First-principles data

| Crystal | Space group | System | Theory | Remark | Result |
|---|---|---|---|---|---|
| MnFe2Ni2 | P4/mmm | uniaxial strain ε = -1.5% along [001] | PBE | doubtful | volume 11.2 Å³/atom |
| zincblende AlP | F-43m | +1.6% equibiaxial strain in (001), other strain components zero | PBEsol+D3(BJ) | - | mean electron effective mass 0.32 m_e |
| In3BN4 | P3m1 | - | PBE | - | density 6.297 g/cm³; mean distance to the nearest neighbour 1.946 Å; lattice constant a 3.373 Å; lattice constant c 11.01 Å; mean distance from the B site to its 4 nearest neighbours 1.879 Å |
| Co3Ni2Si10 | Immm | - | PBEsol | - | formation energy -0.55 eV/atom |
| HfSnS2Te2 | - | nanosheet | RPBE | doubtful | work function 5.24 eV |
| KSbF6 | P42/mcm | - | PBEsol+D3(BJ) | - | hole mass (harmonic mean over directions) 5.976 m_e |
| GaPN2O | Cm | +3% equibiaxial strain in (001), other strain components zero | SevenNet-0 (machine-learned potential) | - | energy relative to the unstrained cell 21.70 meV/atom; mean in-plane stress, positive in tension 8.709 GPa |
| Zr2V2WRe | C2/m | [010]–[100] shear strain: +4.5% | PBEsol | - | density of states within about 0.2 eV of the Fermi level 0.789 states/eV per atom; energy relative to the unstrained cell 7.486 meV/atom; shear stress 3.226 GPa |
| ScNbSn4 | F222 | (010) biaxial strain, ε = +1% | PBE | - | volume 22.7 Å³/atom |
| BaCaSn2O6 | P4/mmm | - | PBE | - | volume 14.0 Å³/atom |
| GeSi3O8 | P2/m | (010) biaxial strain, ε = -2% | CHGNet 0.3.0 (machine-learned potential) | - | volume 8.2 Å³/atom |
| PF4Br | P4/nmm | - | LDA | doubtful | hole mass (harmonic mean over directions) 2.000 m_e |